Al1 I1 Ni1 O6 [P4_2nm] was studied in DFT-r2SCAN, where its valence-band separation E_v1 − E_v2 within the VBM spin channel equals 0.00 eV.